Calculated properties

Within r2SCAN, monoclinic C7 Ta6 Zr1 (space group C2/m) (+3% biaxial strain in the (001) plane, other dimensions held) is found to have a density of states N(E) averaged over approximately EF ± 0.4 eV of 0.302 states/eV per atom, a strain-induced change in total energy of 45.71 meV per atom and a ⟨σ∥⟩ (tension positive) of 20.09 GPa. Within LDA, trigonal Mo2 O8 W1 (space group P-3m1) (+2% biaxial strain in the (001) plane) is found to have a density of states N(E) averaged over approximately EF ± 0.4 eV of 0.302 states/eV per atom. orthorhombic Al1 O3 Ti1 (space group Pnma) (+1.5% uniaxial strain along [010]) was studied in r2SCAN, where its density of states N(E) averaged over approximately EF ± 0.4 eV equals 0.239 states/eV per atom, its spin polarization near the Fermi level equals 99.92 %, its largest local magnetic moment (spin contribution) equals 0.925 μ_B, its strain-induced change in total energy equals 1.252 meV per atom and its axial stress under uniaxial loading (tensile positive) equals 2.978 GPa. Within r2SCAN+SOC, tetragonal Hf1 Nb1 O6 Pb2 (space group I4/mmm) is found to have a density of states N(E) averaged over approximately EF ± 0.4 eV of 0.458 states/eV per atom. Within PBEsol, rhombohedral Cr6 Fe7 (space group R-3m) (+2% biaxial strain in the (0001) plane, other dimensions held) (remark: doubtful) is found to have a density of states N(E) averaged over approximately EF ± 0.4 eV of 1.370 states/eV per atom, a spin polarization near the Fermi level of 0.96 %, a largest local magnetic moment (spin contribution) of 1.182 μ_B, a strain-induced change in total energy of 14.81 meV per atom and a ⟨σ∥⟩ (tension positive) of 10.52 GPa. tetragonal Al3 Co1 Ir8 Ti4 (space group P4/mmm) (at 8 GPa) was studied in HSE06, where its density of states N(E) averaged over approximately EF ± 0.4 eV equals 0.363 states/eV per atom, its spin polarization near the Fermi level equals -10.23 % and its largest local magnetic moment (spin contribution) equals 2.234 μ_B. trigonal S5 Te3 W3 Zr1 (space group P3m1) was studied in SCAN+rVV10, where its density of states N(E) averaged over approximately EF ± 0.4 eV equals 0.280 states/eV per atom. Within r2SCAN, orthorhombic Al6 Cu1 Ni2 Pt3 (space group Cmmm) (-0.75% biaxial strain in the (001) plane) is found to have a density of states N(E) averaged over approximately EF ± 0.4 eV of 0.342 states/eV per atom, a strain-induced change in total energy of 0.459 meV per atom and a ⟨σ∥⟩ (tension positive) of -0.501 GPa. ZrTiTa12W2 (space group Fm-3) (+3% uniaxial strain along [110]) was studied in AM05, where its density of states N(E) averaged over approximately EF ± 0.4 eV equals 1.014 states/eV per atom. Within LDA, tetragonal O8 Ta1 Ti2 Zr1 (space group P422) is found to have a density of states N(E) averaged over approximately EF ± 0.4 eV of 0.498 states/eV per atom, a spin polarization near the Fermi level of 41.04 % and a largest local magnetic moment (spin contribution) of 0.321 μ_B. trigonal Ni1 Sb4 Te7 (space group P-3m1) (at 8 GPa) was studied in LDA (remark: doubtful: the average over energy may be far from the value at the Fermi level itself, and can even change the other way), where its density of states N(E) averaged over approximately EF ± 0.4 eV equals 0.450 states/eV per atom. monoclinic In6 N2 P1 Sb3 (space group Cm) was studied in vdW-DF-cx, where its density of states N(E) averaged over approximately EF ± 0.4 eV equals 0.224 states/eV per atom. Within r2SCAN, hexagonal Al1 Ni3 U2 (space group P63/mmc) (+2.4% uniaxial strain along [11-20]) is found to have a density of states N(E) averaged over approximately EF ± 0.4 eV of 1.158 states/eV per atom, a spin polarization near the Fermi level of 15.11 % and a largest local magnetic moment (spin contribution) of 1.340 μ_B. Within TM, Ta5Si2C7 (space group R3m) is found to have a density of states N(E) averaged over approximately EF ± 0.4 eV of 0.602 states/eV per atom. Nb6Cu7 (space group R-3m) (on the lattice of Nb6Pt7) was studied in PBEsol, where its density of states N(E) averaged over approximately EF ± 0.4 eV equals 1.083 states/eV per atom, its spin polarization near the Fermi level equals -3.08 % and its largest local magnetic moment (spin contribution) equals 0.356 μ_B. Within rev-vdW-DF2, orthorhombic Mo1 Re1 Se8 W2 (space group Imm2) (+3% biaxial strain in the (010) plane) is found to have a density of states N(E) averaged over approximately EF ± 0.4 eV of 0.286 states/eV per atom, a strain-induced change in total energy of 18.94 meV per atom and a ⟨σ∥⟩ (tension positive) of 4.583 GPa.